With mBEEF, we obtain for Ta2WIr (space group #225) an enthalpy of formation of -0.33 eV atom⁻¹.